Relaxed structures from a DFT study of F substituting for O at the (101) twin boundary in monoclinic HfO2

They can include metastable forms and reference structures, such as a clean host or a free molecule. Learned potentials proposed many of the starting structures, and made any amorphous part.

A periodic cell (FHf80O159, charge +1), relaxed in r2SCAN:
240
Lattice="5.1817 7.9432 0 -5.1817 7.9432 0 0 0 33.8204" pbc="T T T"
Hf -2.716 7.97 0.112
Hf 2.464 7.97 0.119
O -3.842 6.004 0.196
O 1.339 6.009 0.188
O 4.139 9.144 0.311
O -1.048 9.155 0.316
O -1.6 6.892 1.498
O 3.578 6.892 1.514
O 1.256 3.835 1.564
Hf -0.188 5.451 1.595
O 1.248 11.767 1.573
Hf -0.187 13.398 1.621
Hf 0.2 2.013 1.724
Hf 0.199 9.945 1.737
O -1.366 3.701 1.83
O -3.612 8.421 1.915
O 1.567 8.412 1.926
O -1.361 11.649 1.853
O 4.195 8.97 3.133
O 1.261 5.883 3.157
O -0.979 8.949 3.15
O 1.274 13.814 3.162
Hf -2.375 7.484 3.342
Hf 2.399 4.064 3.443
Hf 2.821 7.486 3.358
Hf 2.384 11.98 3.439
O -1.256 5.655 3.65
O 0.986 2.603 3.679
O 0.992 10.508 3.698
O -1.259 13.621 3.675
O -1.626 3.044 4.82
O -3.835 7.925 4.839
O -1.651 10.969 4.811
O 1.338 7.859 4.937
Hf -0.182 1.616 5.003
Hf -0.218 9.542 5.029
Hf 0.176 6.073 5.066
Hf 0.227 14.047 5.137
O -1.304 7.69 5.345
O 3.886 7.738 5.325
O 1.685 4.742 5.383
O 1.705 12.662 5.359
O 1.271 2.028 6.532
O -0.867 5.063 6.529
O 1.281 9.995 6.515
O -0.882 12.971 6.492
Hf -2.37 3.677 6.712
Hf -2.368 11.594 6.719
Hf -2.795 8.144 6.827
Hf 2.476 8.247 6.811
O -1.252 9.76 7.007
O 3.919 9.766 7.015
O -4.283 6.776 7.059
F 0.907 6.764 7.12
O 3.448 7.055 8.143
O 1.318 4.096 8.202
O -1.656 7.07 8.178
O 1.325 12.027 8.206
Hf -0.221 13.633 8.405
Hf 0.241 2.239 8.518
Hf -0.28 5.615 8.508
Hf 0.211 10.196 8.506
O -1.35 3.852 8.717
O -3.472 8.806 8.736
O 1.676 8.788 8.704
O -1.339 11.809 8.696
O 4.276 9.11 9.836
O -3.931 6.124 9.897
O 1.236 6.123 9.89
O -0.907 9.12 9.854
Hf -2.372 7.734 10.104
Hf 2.795 7.735 10.09
Hf 2.374 4.301 10.201
Hf 2.332 12.23 10.219
O 0.892 2.911 10.4
O -1.283 5.893 10.398
O 0.89 10.834 10.405
O -1.28 13.87 10.369
O -1.691 3.239 11.547
O -1.682 11.19 11.545
O -3.853 8.179 11.574
O 1.329 8.171 11.575
Hf -0.226 1.847 11.78
Hf -0.229 9.783 11.784
Hf 0.217 6.347 11.91
Hf 0.206 14.299 11.892
O 1.647 4.92 12.095
O -1.328 7.965 12.069
O 3.854 7.976 12.064
O 1.628 12.853 12.104
O 1.249 2.283 13.242
O -0.981 5.359 13.228
O 1.25 10.22 13.245
O -0.985 13.31 13.222
Hf -2.391 3.894 13.472
Hf -2.388 11.84 13.47
Hf -2.821 8.412 13.559
Hf 2.366 8.412 13.559
O -1.276 2.069 13.748
O -1.278 10.011 13.746
O -4.194 6.927 13.769
O 0.99 6.926 13.776
O -1.569 7.473 14.997
O 3.615 7.475 14.997
O 1.364 4.241 15.074
O 1.364 12.183 15.074
Hf -0.205 5.938 15.181
Hf -0.203 13.882 15.174
Hf 0.186 2.494 15.289
O -1.254 4.114 15.344
Hf 0.186 10.435 15.289
O -1.253 12.058 15.339
O -3.588 8.995 15.406
O 1.596 8.995 15.408
O -4.14 6.739 16.598
O 1.041 6.74 16.601
O -1.346 9.883 16.717
O 3.837 9.883 16.719
Hf -2.469 7.919 16.79
Hf 2.714 7.919 16.79
Hf -2.47 3.95 17.05
Hf -2.469 11.895 17.048
O -1.348 5.919 17.097
O 3.834 5.919 17.095
O 1.041 2.775 17.214
O 1.04 10.718 17.214
O 1.597 5.026 18.412
O 1.597 12.969 18.413
O -1.241 8.089 18.479
O 3.941 8.089 18.479
Hf 0.193 14.412 18.549
Hf 0.193 6.47 18.551
Hf -0.194 1.97 18.661
O -3.803 8.212 18.727
O 1.379 8.213 18.729
Hf -0.195 9.913 18.661
O -1.563 3.503 18.819
O -1.563 11.446 18.818
O 1.003 2.954 20.042
O 1.002 10.898 20.042
O -1.273 6.043 20.067
O 3.909 6.042 20.067
Hf -2.813 4.446 20.278
Hf 2.369 4.446 20.278
Hf -2.381 7.876 20.367
Hf 2.801 7.876 20.367
O -3.929 6.259 20.568
O 1.252 6.258 20.567
O -0.966 9.336 20.593
O 4.216 9.336 20.593
O -1.32 4.002 21.745
O -3.536 8.894 21.719
O 1.646 8.894 21.719
O -1.32 11.945 21.745
Hf 0.219 2.384 21.941
Hf 0.219 10.327 21.941
Hf -0.219 5.825 22.052
Hf -0.219 13.768 22.052
O 1.335 4.208 22.237
O 1.335 12.151 22.238
O -1.686 7.218 22.27
O 3.496 7.218 22.27
O -1.265 1.946 23.434
O -4.283 6.885 23.412
O 0.898 6.885 23.412
O -1.265 9.889 23.434
Hf -2.816 8.276 23.631
Hf 2.366 8.276 23.631
Hf -2.371 3.767 23.733
Hf -2.371 11.71 23.733
O 1.258 2.155 23.923
O 1.257 10.098 23.923
O -0.895 5.147 23.965
O -0.895 13.09 23.965
O 1.698 4.844 25.085
O -1.335 7.833 25.115
O 3.847 7.833 25.116
O 1.698 12.787 25.085
Hf 0.218 6.225 25.316
Hf 0.217 14.168 25.317
Hf -0.224 1.716 25.409
Hf -0.224 9.659 25.409
O -1.702 3.098 25.647
O -3.853 8.052 25.617
O 1.329 8.052 25.617
O -1.702 11.041 25.647
O 0.887 2.795 26.768
O -1.263 5.787 26.809
O 0.887 10.738 26.768
O -1.263 13.731 26.809
Hf 2.365 4.174 26.992
Hf 2.365 12.117 26.993
Hf -2.372 7.608 27.095
Hf 2.81 7.608 27.095
O 1.259 5.996 27.299
O -0.906 9.001 27.32
O 4.276 9.001 27.32
O 1.26 13.939 27.299
O -1.342 3.733 28.495
O -3.501 8.667 28.463
O 1.682 8.668 28.463
O -1.342 11.677 28.495
Hf 0.213 2.117 28.673
Hf 0.213 10.059 28.674
Hf -0.226 5.556 28.783
Hf -0.225 13.5 28.786
O 1.313 3.94 28.988
O -1.65 6.992 29.013
O 3.532 6.992 29.014
O 1.313 11.883 28.988
O -4.223 6.548 30.14
O 0.958 6.55 30.137
O -1.257 9.625 30.166
O 3.924 9.626 30.166
Hf -2.807 8.008 30.358
Hf 2.375 8.009 30.359
Hf -2.374 11.438 30.447
Hf 2.806 11.439 30.449
O -1.012 4.989 30.689
O -3.914 9.843 30.666
O 1.268 9.844 30.667
O -1.012 12.932 30.691
O 1.558 4.441 31.912
O 1.554 12.38 31.916
O -1.387 7.677 32.01
O 3.794 7.673 32.007
Hf 0.189 5.974 32.059
Hf 0.187 13.915 32.066
Hf -0.2 1.472 32.174
Hf -0.197 9.417 32.177
O -1.604 2.915 32.32
O -3.948 7.796 32.251
O 1.235 7.798 32.251
O -1.6 10.861 32.318
O -1.047 5.166 33.508
O -1.046 13.112 33.522
O -3.838 9.967 33.633
O 1.347 9.96 33.642
Hf 2.466 3.991 33.674
Hf 2.462 11.93 33.679

A periodic cell (FHf80O159, charge +1), relaxed in r2SCAN:
240
Lattice="5.1817 7.9432 0 -5.1817 7.9432 0 0 0 33.8204" pbc="T T T"
Hf -2.716 7.969 0.119
Hf 2.467 7.969 0.12
O -3.84 6.004 0.191
O 1.343 6.004 0.193
O -1.044 9.148 0.309
O 4.137 9.149 0.311
O -1.599 6.892 1.502
O 3.585 6.892 1.503
O 1.25 3.829 1.571
Hf -0.188 5.453 1.621
O 1.251 11.773 1.566
Hf -0.188 13.394 1.62
Hf 0.2 2.005 1.736
Hf 0.202 9.95 1.729
O -1.366 3.705 1.835
O -1.367 11.646 1.836
O -3.617 8.412 1.913
O 1.567 8.414 1.913
O -0.992 8.961 3.134
O 4.192 8.96 3.14
O 1.276 5.876 3.164
O 1.274 13.819 3.161
Hf 2.385 4.048 3.44
Hf -2.369 7.475 3.35
Hf 2.818 7.476 3.35
Hf 2.388 11.994 3.437
O 0.982 2.578 3.688
O -1.253 5.667 3.665
O 0.978 10.529 3.682
O -1.251 13.605 3.668
O -1.631 3.034 4.806
O -3.857 7.912 4.846
O 1.325 7.923 4.841
O -1.65 10.968 4.815
Hf -0.208 1.589 5.018
Hf -0.219 9.541 5
Hf 0.226 6.105 5.126
Hf 0.223 14.041 5.13
O -1.332 7.716 5.335
O 3.85 7.708 5.335
O 1.679 4.697 5.365
O 1.689 12.649 5.362
O 1.277 2.017 6.541
O -0.892 5.053 6.505
O 1.28 9.995 6.512
O -0.895 12.976 6.509
Hf -2.334 3.657 6.691
Hf -2.376 11.586 6.708
Hf -2.797 8.152 6.82
Hf 2.37 8.154 6.806
O -1.238 9.765 7.019
O 3.928 9.764 7.013
O -4.279 6.778 7.073
O 0.904 6.767 7.056
O 1.337 4.079 8.213
O -1.678 7.099 8.206
O 3.469 7.081 8.174
O 1.347 12.036 8.192
Hf -0.213 5.691 8.404
Hf 0.277 10.273 8.401
Hf -0.244 13.649 8.392
Hf 0.218 2.255 8.504
O -1.328 3.86 8.704
O 1.654 8.818 8.732
O -1.32 11.792 8.707
O -3.451 8.832 8.767
F -0.91 9.124 9.789
O -3.921 6.122 9.895
O 1.25 6.128 9.903
O 4.28 9.112 9.85
Hf -2.478 7.64 10.099
Hf 2.792 7.744 10.083
Hf 2.366 4.294 10.191
Hf 2.368 12.211 10.198
O 0.88 2.917 10.417
O -1.283 5.893 10.395
O 0.864 10.825 10.381
O -1.273 13.859 10.378
O -1.688 11.145 11.527
O -1.707 3.225 11.551
O -3.888 8.15 11.585
O 1.301 8.198 11.565
Hf -0.229 1.841 11.773
Hf -0.179 9.815 11.844
Hf 0.216 6.346 11.88
Hf 0.179 14.272 11.906
O -1.341 8.029 11.973
O 1.649 4.918 12.099
O 3.832 7.963 12.07
O 1.623 12.844 12.089
O 1.256 2.267 13.235
O -0.995 5.38 13.212
O -0.988 13.285 13.231
O 1.253 10.233 13.26
Hf -2.387 3.908 13.471
Hf -2.401 11.824 13.467
Hf -2.823 8.402 13.551
Hf 2.372 8.404 13.568
O -1.277 2.074 13.748
O -4.197 6.917 13.777
O 0.977 6.939 13.759
O -1.263 10.005 13.752
O -1.569 7.476 14.984
O 3.609 7.467 14.995
O 1.359 4.239 15.057
O 1.364 12.187 15.08
Hf -0.202 5.943 15.172
Hf -0.203 13.875 15.186
Hf 0.185 2.49 15.289
O -1.251 4.121 15.336
Hf 0.186 10.437 15.315
O -1.258 12.053 15.346
O -3.58 8.996 15.396
O 1.597 8.996 15.412
O -4.141 6.744 16.599
O 1.045 6.733 16.594
O -1.341 9.879 16.721
O 3.84 9.883 16.714
Hf -2.467 7.918 16.791
Hf 2.714 7.918 16.798
Hf -2.465 3.958 17.051
O -1.35 5.928 17.088
O 3.835 5.921 17.097
Hf -2.469 11.896 17.056
O 1.043 2.776 17.208
O 1.045 10.721 17.222
O 1.597 5.027 18.412
O 1.601 12.973 18.41
O -1.238 8.089 18.479
O 3.945 8.092 18.479
Hf 0.194 6.471 18.553
Hf 0.197 14.416 18.556
Hf -0.189 1.973 18.664
O -3.797 8.215 18.723
O 1.384 8.211 18.72
Hf -0.192 9.913 18.671
O -1.556 3.508 18.814
O -1.56 11.447 18.818
O 1.009 2.955 20.04
O 1.01 10.898 20.042
O -1.27 6.044 20.063
O 3.911 6.045 20.065
Hf -2.809 4.449 20.281
Hf 2.371 4.45 20.284
Hf -2.378 7.879 20.371
Hf 2.805 7.88 20.372
O -3.927 6.261 20.564
O 1.254 6.262 20.564
O -0.96 9.337 20.593
O 4.22 9.34 20.591
O -1.315 4.005 21.742
O -3.534 8.896 21.716
O 1.648 8.896 21.717
O -1.316 11.947 21.742
Hf 0.223 2.388 21.945
Hf 0.224 10.332 21.947
Hf -0.215 5.828 22.056
Hf -0.215 13.771 22.057
O 1.339 4.211 22.235
O 1.339 12.155 22.235
O -1.684 7.22 22.267
O 3.499 7.221 22.267
O -1.262 1.949 23.431
O -4.278 6.887 23.41
O 0.904 6.887 23.41
O -1.262 9.891 23.431
Hf -2.813 8.28 23.635
Hf 2.369 8.28 23.635
Hf -2.367 3.771 23.738
Hf -2.368 11.714 23.738
O 1.261 2.157 23.921
O 1.261 10.1 23.921
O -0.889 5.15 23.962
O -0.89 13.093 23.962
O 1.699 4.846 25.083
O -1.331 7.835 25.113
O 3.851 7.836 25.113
O 1.699 12.79 25.083
Hf 0.221 6.229 25.321
Hf 0.221 14.172 25.321
Hf -0.22 1.72 25.413
Hf -0.22 9.662 25.414
O -1.7 3.1 25.645
O -3.85 8.054 25.615
O 1.332 8.055 25.615
O -1.7 11.043 25.645
O 0.892 2.797 26.766
O -1.26 5.79 26.807
O 0.892 10.74 26.766
O -1.26 13.733 26.807
Hf 2.368 4.177 26.998
Hf 2.368 12.121 26.997
Hf -2.369 7.611 27.099
Hf 2.813 7.612 27.1
O 1.263 5.999 27.296
O -0.901 9.003 27.318
O 4.281 9.003 27.318
O 1.263 13.942 27.296
O -1.338 3.736 28.493
O -3.499 8.67 28.461
O 1.683 8.67 28.461
O -1.338 11.679 28.493
Hf 0.216 2.12 28.678
Hf 0.216 10.063 28.678
Hf -0.222 5.56 28.79
Hf -0.222 13.503 28.79
O 1.317 3.942 28.985
O -1.649 6.994 29.012
O 3.533 6.994 29.012
O 1.317 11.885 28.985
O -4.219 6.552 30.137
O 0.963 6.552 30.137
O -1.255 9.629 30.163
O 3.927 9.629 30.163
Hf -2.804 8.012 30.363
Hf 2.378 8.012 30.363
Hf -2.371 11.442 30.453
Hf 2.811 11.441 30.452
O -1.005 4.99 30.688
O -3.912 9.845 30.664
O 1.27 9.845 30.663
O -1.006 12.933 30.688
O 1.56 4.441 31.912
O 1.561 12.385 31.911
O -1.382 7.675 32.002
O 3.8 7.676 32.003
Hf 0.192 5.974 32.069
Hf 0.191 13.918 32.07
Hf -0.195 1.476 32.181
Hf -0.196 9.418 32.179
O -1.6 2.918 32.318
O -3.943 7.799 32.251
O 1.239 7.798 32.251
O -1.6 10.861 32.318
O -1.042 5.17 33.516
O -1.043 13.112 33.516
O -3.837 9.969 33.635
O 1.345 9.968 33.633
Hf 2.466 3.993 33.682
Hf 2.467 11.937 33.68

A periodic cell (FHf80O159, charge +1), relaxed in r2SCAN:
240
Lattice="5.1817 7.9432 0 -5.1817 7.9432 0 0 0 33.8204" pbc="T T T"
Hf -2.729 7.969 0.12
Hf 2.452 7.972 0.113
O -3.851 6.003 0.193
O 1.329 6.006 0.193
O -1.057 9.147 0.309
O 4.123 9.152 0.311
O -1.613 6.893 1.508
O 3.572 6.895 1.499
O 1.235 3.831 1.57
Hf -0.205 5.451 1.618
O 1.237 11.772 1.567
Hf -0.199 13.395 1.618
Hf 0.188 2.005 1.732
Hf 0.184 9.951 1.729
O -1.382 3.703 1.84
O -1.381 11.651 1.836
O -3.637 8.406 1.914
O 1.551 8.416 1.911
O -1.024 8.972 3.132
O 4.181 8.961 3.14
O 1.259 5.881 3.164
O 1.258 13.812 3.168
Hf 2.806 7.479 3.336
Hf 2.368 4.055 3.439
Hf -2.387 7.47 3.353
Hf 2.37 11.991 3.441
O 0.971 2.578 3.687
O -1.268 5.66 3.668
O 0.957 10.532 3.685
O -1.268 13.612 3.667
O -1.657 3.025 4.816
O 1.3 7.938 4.826
O -1.657 10.992 4.814
O -3.88 7.903 4.854
Hf -0.217 1.594 5.015
Hf -0.259 9.551 4.998
Hf 0.212 6.097 5.123
Hf 0.197 14.039 5.138
O -1.346 7.712 5.329
O 3.82 7.714 5.335
O 1.665 4.694 5.362
O 1.667 12.65 5.379
O 1.254 2.023 6.532
O -0.892 5.043 6.501
O 1.244 9.982 6.511
O -0.931 13.008 6.535
Hf -2.349 3.656 6.703
Hf 2.309 8.223 6.723
Hf -2.379 11.584 6.716
Hf -2.814 8.148 6.825
O 3.906 9.748 7.014
O -1.267 9.758 7.011
O -4.322 6.781 7.086
O 0.937 6.767 7.051
F 3.5 7.08 8.11
O 1.338 4.081 8.21
O -1.693 7.064 8.169
O 1.328 12.02 8.203
Hf -0.204 5.694 8.403
Hf -0.116 13.535 8.42
Hf 0.219 2.243 8.502
Hf 0.218 10.161 8.51
O -1.326 3.861 8.696
O -3.467 8.819 8.745
O 1.732 8.784 8.707
O -1.316 11.781 8.714
O 4.289 9.076 9.832
O -3.883 6.099 9.902
O 1.292 6.146 9.877
O -0.87 9.097 9.857
Hf -2.36 7.729 10.09
Hf -2.776 4.279 10.214
Hf 2.369 4.296 10.187
Hf 2.772 7.759 10.162
O -1.247 13.916 10.289
O 0.895 2.909 10.404
O -1.237 5.907 10.382
O 0.921 10.837 10.397
O -1.665 11.201 11.533
O -1.668 3.224 11.553
O -3.844 8.165 11.569
O 1.34 8.184 11.589
Hf -0.2 1.833 11.777
Hf -0.215 9.801 11.784
Hf 0.215 6.343 11.901
Hf 0.231 14.285 11.885
O 1.665 4.93 12.082
O -1.312 7.975 12.07
O 3.856 7.965 12.074
O 1.661 12.853 12.102
O 1.268 2.28 13.232
O -0.963 5.352 13.222
O -0.969 13.307 13.207
O 1.263 10.224 13.25
Hf -2.377 3.888 13.478
Hf -2.38 11.844 13.464
Hf -2.804 8.41 13.557
Hf 2.375 8.413 13.581
O -1.267 10.021 13.742
O -1.259 2.063 13.752
O -4.186 6.928 13.761
O 0.997 6.929 13.775
O -1.56 7.473 14.994
O 3.622 7.473 15.001
O 1.373 4.241 15.066
O 1.374 12.187 15.072
Hf -0.192 5.939 15.18
Hf -0.19 13.885 15.172
Hf 0.196 2.493 15.292
O -1.244 4.116 15.344
Hf 0.193 10.441 15.292
O -1.245 12.066 15.334
O -3.576 8.995 15.402
O 1.603 8.998 15.418
O -4.131 6.74 16.595
O 1.053 6.736 16.599
O -1.338 9.888 16.713
O 3.848 9.883 16.719
Hf -2.46 7.92 16.791
Hf 2.722 7.917 16.801
Hf -2.46 11.901 17.048
Hf -2.46 3.955 17.053
O -1.34 5.923 17.095
O 3.844 5.921 17.096
O 1.051 2.778 17.213
O 1.045 10.727 17.214
O 1.604 5.028 18.411
O 1.607 12.974 18.412
O -1.231 8.093 18.476
O 3.951 8.091 18.482
Hf 0.2 6.472 18.553
Hf 0.201 14.414 18.552
Hf -0.185 1.973 18.663
O -3.793 8.214 18.723
O 1.39 8.214 18.723
Hf -0.187 9.918 18.662
O -1.554 3.506 18.818
O -1.555 11.45 18.816
O 1.012 2.956 20.041
O 1.011 10.9 20.041
O -1.267 6.047 20.065
O 3.915 6.045 20.066
Hf -2.807 4.45 20.281
Hf 2.375 4.449 20.28
Hf -2.375 7.881 20.369
Hf 2.808 7.88 20.371
O -3.924 6.262 20.566
O 1.257 6.262 20.565
O -0.96 9.34 20.591
O 4.222 9.341 20.592
O -1.314 4.006 21.743
O -3.533 8.896 21.717
O 1.649 8.896 21.717
O -1.315 11.948 21.743
Hf 0.224 2.388 21.944
Hf 0.223 10.331 21.943
Hf -0.215 5.829 22.054
Hf -0.214 13.771 22.054
O 1.34 4.212 22.236
O 1.34 12.155 22.236
O -1.682 7.222 22.268
O 3.5 7.221 22.269
O -1.263 1.95 23.432
O -4.279 6.887 23.411
O 0.902 6.887 23.411
O -1.263 9.892 23.432
Hf -2.814 8.279 23.632
Hf 2.368 8.28 23.633
Hf -2.369 3.771 23.736
Hf -2.369 11.714 23.736
O 1.259 2.157 23.922
O 1.259 10.1 23.922
O -0.892 5.151 23.963
O -0.892 13.094 23.963
O 1.697 4.846 25.084
O -1.334 7.836 25.114
O 3.848 7.836 25.114
O 1.697 12.79 25.084
Hf 0.218 6.229 25.32
Hf 0.218 14.172 25.32
Hf -0.223 1.719 25.411
Hf -0.223 9.662 25.411
O -1.702 3.101 25.646
O -3.853 8.055 25.616
O 1.328 8.055 25.616
O -1.703 11.044 25.646
O 0.887 2.797 26.767
O -1.265 5.791 26.808
O 0.887 10.74 26.767
O -1.265 13.733 26.808
Hf 2.363 4.176 26.995
Hf 2.363 12.12 26.995
Hf -2.373 7.612 27.098
Hf 2.808 7.611 27.098
O 1.258 5.998 27.298
O -0.908 9.004 27.319
O 4.274 9.004 27.319
O 1.257 13.941 27.298
O -1.345 3.736 28.494
O -3.505 8.669 28.462
O 1.676 8.669 28.461
O -1.345 11.679 28.494
Hf 0.209 2.119 28.677
Hf 0.209 10.063 28.677
Hf -0.229 5.559 28.787
Hf -0.229 13.502 28.787
O 1.309 3.942 28.987
O -1.655 6.995 29.013
O 3.527 6.995 29.012
O 1.309 11.886 28.986
O 0.955 6.55 30.138
O -4.228 6.551 30.139
O -1.263 9.63 30.165
O 3.919 9.629 30.164
Hf -2.813 8.01 30.361
Hf 2.369 8.011 30.36
Hf -2.381 11.442 30.452
Hf 2.801 11.441 30.45
O -1.017 4.991 30.688
O -3.92 9.844 30.665
O 1.261 9.845 30.664
O -1.017 12.935 30.689
O 1.548 4.44 31.913
O 1.549 12.384 31.912
O -1.394 7.675 32.003
O 3.787 7.677 32.005
Hf 0.18 5.974 32.068
Hf 0.181 13.917 32.068
Hf -0.206 1.475 32.178
O 1.226 7.799 32.249
Hf -0.208 9.418 32.176
O -1.61 2.919 32.319
O -3.956 7.798 32.253
O -1.611 10.863 32.32
O -1.056 5.17 33.518
O -1.055 13.114 33.516
O -3.847 9.967 33.638
O 1.332 9.968 33.633
Hf 2.454 3.993 33.681
Hf 2.454 11.935 33.679

A periodic cell (FHf80O159, charge +1), relaxed in r2SCAN:
240
Lattice="5.1817 7.9432 0 -5.1817 7.9432 0 0 0 33.8204" pbc="T T T"
Hf -2.725 7.97 0.109
Hf 2.458 7.967 0.119
O -3.85 6.005 0.191
O 1.335 6 0.197
O 4.129 9.148 0.314
O -1.056 9.152 0.31
O -1.605 6.89 1.492
O 3.574 6.892 1.508
O 1.243 3.821 1.576
Hf -0.196 5.446 1.618
O 1.242 11.772 1.566
Hf -0.199 13.395 1.618
Hf 0.188 2.002 1.737
Hf 0.19 9.949 1.73
O -1.376 3.701 1.838
O -1.375 11.647 1.844
O -3.625 8.414 1.908
O 1.557 8.414 1.916
O -0.999 8.959 3.135
O 4.183 8.96 3.148
O 1.264 5.867 3.168
O 1.257 13.824 3.158
Hf -2.378 7.475 3.329
Hf 2.377 4.044 3.446
Hf 2.802 7.478 3.353
Hf 2.375 11.999 3.432
O 0.966 2.581 3.703
O -1.265 5.664 3.659
O 0.961 10.535 3.687
O -1.27 13.607 3.677
O -1.663 3.034 4.807
O -3.858 7.922 4.836
O 1.31 7.913 4.84
O -1.667 10.958 4.828
Hf -0.234 1.602 5.025
Hf -0.218 9.545 5.009
Hf 0.213 6.087 5.126
Hf 0.197 14.054 5.132
O -1.342 7.704 5.32
O 3.842 7.722 5.341
O 1.662 4.687 5.377
O 1.666 12.663 5.357
O -0.924 5.051 6.512
O 1.234 9.98 6.528
O -0.897 12.978 6.506
O 1.245 1.972 6.621
Hf -2.774 8.129 6.747
Hf -2.371 11.592 6.723
Hf 2.773 11.608 6.696
Hf 2.358 8.159 6.82
O -1.295 9.741 7.032
O 3.881 9.788 7.008
O -4.291 6.812 7.078
O 0.868 6.79 7.053
O 1.313 4.106 8.196
O -1.734 7.103 8.202
O 3.465 7.069 8.165
O 1.323 12.027 8.214
Hf -0.22 5.726 8.399
Hf -0.221 13.644 8.408
Hf 0.114 2.353 8.49
Hf 0.202 10.194 8.506
O -1.331 3.868 8.707
O 1.691 8.823 8.741
O -1.34 11.806 8.7
F -3.503 8.807 8.799
O 4.32 9.107 9.824
O -3.908 6.14 9.896
O 1.265 6.129 9.899
O -0.939 9.121 9.859
Hf 2.811 7.74 10.084
Hf 2.377 4.303 10.194
Hf -2.312 7.665 10.187
Hf 2.347 12.232 10.206
O 0.929 2.879 10.375
O -1.247 5.906 10.399
O 0.89 10.845 10.409
O -1.257 13.864 10.377
O -1.67 3.238 11.531
O -1.667 11.194 11.548
O -3.823 8.173 11.575
O 1.344 8.175 11.581
Hf -0.2 1.849 11.772
Hf -0.215 9.79 11.786
Hf 0.256 6.337 11.912
Hf 0.214 14.294 11.895
O 1.654 4.895 12.096
O -1.302 7.949 12.084
O 3.878 7.985 12.056
O 1.655 12.862 12.094
O 1.265 2.275 13.243
O -0.959 5.356 13.225
O 1.265 10.227 13.242
O -0.974 13.31 13.223
Hf -2.372 3.896 13.469
Hf -2.371 11.833 13.471
Hf -2.808 8.408 13.574
Hf 2.385 8.418 13.557
O -1.261 2.075 13.741
O -1.261 10.007 13.746
O -4.183 6.927 13.77
O 1.022 6.916 13.778
O -1.553 7.472 14.999
O 3.634 7.481 14.996
O 1.378 4.237 15.074
O 1.38 12.184 15.07
Hf -0.187 5.937 15.181
Hf -0.191 13.882 15.178
Hf 0.197 2.493 15.292
O -1.239 4.116 15.343
Hf 0.202 10.436 15.291
O -1.237 12.056 15.34
O -3.575 8.993 15.411
O 1.611 8.995 15.402
O -4.126 6.736 16.599
O 1.055 6.741 16.601
O -1.331 9.881 16.716
O 3.848 9.884 16.717
Hf -2.455 7.916 16.797
Hf 2.727 7.918 16.79
Hf -2.457 11.894 17.049
Hf -2.457 3.953 17.051
O -1.334 5.919 17.098
O 3.845 5.92 17.093
O 1.053 2.774 17.214
O 1.054 10.717 17.212
O 1.608 5.025 18.41
O 1.607 12.968 18.412
O -1.228 8.089 18.481
O 3.953 8.089 18.477
Hf 0.206 6.47 18.554
Hf 0.204 14.412 18.552
Hf -0.183 1.97 18.662
O -3.79 8.211 18.725
O 1.392 8.213 18.727
Hf -0.182 9.913 18.662
O -1.551 3.503 18.819
O -1.551 11.447 18.817
O 1.014 2.953 20.042
O 1.014 10.897 20.042
O -1.264 6.043 20.067
O 3.918 6.043 20.065
Hf -2.804 4.446 20.28
Hf 2.378 4.446 20.279
Hf -2.371 7.877 20.37
Hf 2.81 7.877 20.369
O -3.922 6.259 20.566
O 1.261 6.258 20.566
O -0.958 9.338 20.592
O 4.225 9.336 20.592
O -1.312 4.002 21.744
O -3.53 8.893 21.718
O 1.652 8.893 21.717
O -1.312 11.945 21.743
Hf 0.226 2.385 21.943
Hf 0.226 10.328 21.943
Hf -0.212 5.824 22.053
Hf -0.212 13.768 22.053
O 1.343 4.208 22.236
O 1.343 12.152 22.236
O -1.679 7.218 22.27
O 3.502 7.218 22.269
O -1.26 1.946 23.433
O -4.277 6.884 23.412
O 0.905 6.884 23.412
O -1.26 9.889 23.433
Hf -2.811 8.276 23.633
Hf 2.371 8.276 23.632
Hf -2.366 3.768 23.735
Hf -2.366 11.711 23.735
O 1.262 2.154 23.922
O 1.262 10.097 23.922
O -0.889 5.147 23.963
O -0.889 13.09 23.963
O 1.7 4.844 25.084
O -1.331 7.832 25.114
O 3.851 7.832 25.114
O 1.7 12.787 25.084
Hf 0.221 6.225 25.319
Hf 0.22 14.169 25.319
Hf -0.22 1.716 25.41
Hf -0.22 9.659 25.41
O -1.7 3.098 25.646
O -3.85 8.052 25.616
O 1.331 8.052 25.617
O -1.7 11.041 25.646
O 0.889 2.794 26.767
O -1.262 5.787 26.808
O 0.89 10.737 26.767
O -1.262 13.73 26.809
Hf 2.366 4.173 26.994
Hf 2.366 12.117 26.994
Hf -2.37 7.608 27.097
Hf 2.811 7.608 27.098
O 1.26 5.995 27.298
O -0.905 9.001 27.319
O 4.277 9.001 27.319
O 1.26 13.938 27.298
O -1.342 3.733 28.494
O -3.502 8.666 28.461
O 1.68 8.666 28.462
O -1.342 11.676 28.494
Hf 0.212 2.117 28.676
Hf 0.212 10.059 28.676
Hf -0.226 5.556 28.787
Hf -0.226 13.499 28.787
O 1.312 3.94 28.987
O -1.651 6.992 29.013
O 3.53 6.992 29.013
O 1.312 11.882 28.987
O -4.224 6.547 30.138
O 0.957 6.548 30.139
O -1.26 9.626 30.165
O 3.922 9.626 30.164
Hf -2.811 8.008 30.359
Hf 2.372 8.007 30.361
Hf 2.804 11.438 30.449
Hf -2.377 11.438 30.451
O -1.014 4.988 30.689
O -3.918 9.842 30.664
O 1.265 9.841 30.665
O -1.015 12.932 30.689
O 1.553 4.438 31.914
O 1.551 12.381 31.912
O -1.392 7.673 32.007
O 3.79 7.674 32.007
Hf 0.184 5.97 32.068
Hf 0.182 13.915 32.067
Hf -0.204 1.474 32.178
O -3.954 7.797 32.248
Hf -0.203 9.416 32.177
O -1.61 2.914 32.318
O 1.229 7.795 32.254
O -1.607 10.86 32.319
O -1.048 5.161 33.516
O -1.053 13.11 33.517
O -3.846 9.966 33.634
O 1.337 9.965 33.635
Hf 2.458 3.987 33.682
Hf 2.458 11.933 33.677
